First-principles data

CsCl-type CdSc, neutral Vac_Sc defect by r2SCAN -> net magnetic moment of the vacancy supercell relative to the pristine supercell 0.00 μB
CdMg2Se4Zn in #121 by r2SCAN+rVV10 -> compression modulus 55 GPa
Bi2CaO4 in #12 by r2SCAN+rVV10 -> volume 16.7 Å^3/atom
CsF6MgRb3 in #167 by r2SCAN -> crystallographic density D_x 4.03 g cm⁻³, energy above the convex hull of competing phases 45 meV atom⁻¹, cohesive energy E_c 4.04 eV per atom
Al2Cu2Sr in #139 by r2SCAN -> signed spin polarisation of the current (majority +, minority −) 0.00 %, smallest unscreened plasma frequency for any polarisation direction 4.73 eV, highest Drude plasma frequency along any direction 6.50 eV, bulk resistivity times mean free path, ρ_0λ 10.5 10⁻¹⁶ Ω m², resistivity times electron mean free path along the axis where the product is smallest 8.9 10⁻¹⁶ Ω m², product of bulk resistivity and mean free path along the least favourable axis 16.6 10⁻¹⁶ Ω m²
KAl5Sb4Te2 in I-4m2 by r2SCAN+rVV10 -> crystallographic density D_x 4.15 g cm⁻³, energy above the convex hull of competing phases 24 meV atom⁻¹, cohesive energy E_c 3.44 eV per atom
Hf2GeO5 in P21/c by HSE06 -> net magnetic moment μ 0.00 μB per atom
chalcopyrite CuInS2, (110) slab by r2SCAN+rVV10 -> ionization potential (IP) 5.22 eV [measured: CuInS2 (I-42d): ionisation energy 5.05 eV]
Li2Ca(CO3)2·2H2O in #14 by r2SCAN+rVV10 -> volume 9.2 Å^3/atom
As3Be2SbSiSn in #17 by r2SCAN+rVV10 -> compression modulus 71 GPa
La2GaAlO6 in R-3, (02-21) surface by r2SCAN -> γ_surf 1.49 J m-2
RhBi2 in P21/c, (100) surface by r2SCAN -> γ_surf 0.75 J m-2
Co2PSi in #12 by r2SCAN -> calculated VBM–CBM gap 0.00 eV
C8KNb12Se8 in #164 by r2SCAN -> ΔE_f -0.83 eV per atom
O6TeZr2 in #14, neutral Vac_O defect, O-rich growth conditions by r2SCAN -> formation energy E_f 2.86 eV
BeO4Tm2 in #62 by HSE06 (remark: 4f levels left out) -> calculated smallest direct band-gap energy E_g,dir 5.79 eV, calculated band gap including spin-orbit coupling 5.78 eV
TiPd12 in Im-3, (211) surface by r2SCAN -> γ_surf 1.71 J m-2
Al2NiO6Ti in #146 by r2SCAN+U -> maximum local magnetic moment 1.68 μB, saturation magnetization 0.00 T, E(lowest non-FM order) − E(FM) -1.5 meV per magnetic atom
As2CdSn in #55 by r2SCAN+rVV10 -> weighted surface energy γ̄ (Wulff shape) 0.52 J m-2, percentage area of the main crystallographic form in the equilibrium habit 35 %, flatness of the Wulff construction 1.48, elongation of the Wulff shape 1.05, Wadell sphericity of the Wulff polyhedron 0.89, energy of formation of a 5 nm nanocrystal -0.011 eV per atom
F4OZn5 in #141 by HSE06 -> calculated VBM–CBM gap 1.56 eV
GeO12Sr4Ti3 in #83, (102) slab by r2SCAN -> γ_surf 1.21 J m-2
K6Cu3MnTa2Se4S8 in Fddd, (011) surface by r2SCAN -> γ_surf 0.16 J m-2
Hf5O9S in P21/c by r2SCAN -> volume 12.0 Å^3/atom
B4ReU in #10 by r2SCAN -> ΔE_f -0.50 eV per atom